{"compound": "PtPdAgGa", "space_group": "P4mm, No. 99", "system": "Al substituting for Ga, on 1 of 8 sublattice sites", "method": "r2SCAN", "density of states within about 0.4 eV of the Fermi level [states/eV per atom]": 0.249}